When the Sn–W complex (Sn_Hf–W_Hf) in m-hafnium oxide (q = 0, S = 1, approximate C1 symmetry) is calculated with HSE06, the net spin on all the Hf atoms is 0.05 electrons, the net spin on all the O atoms is 0.42 electrons, the net spin on all the Sn atoms is 0.01 electrons and the net spin on all the W atoms is 1.51 electrons.